When the gas-phase protolysis MnCp2 + HBr → MnCpBr + CpH is calculated with ωB97X-D3(BJ), the d(Mn–Br) of the new bond in the first product is 2.35 angstrom, the Mn–Br Mayer bond order in the first product (new bond) is 0.98, the Hirshfeld charge of Mn in the first product is 0.40 e, the newly formed H–C bond distance in product 2 is 1.11 angstrom and the BO_Mayer(H–C) of the new bond in product 2 is 0.92.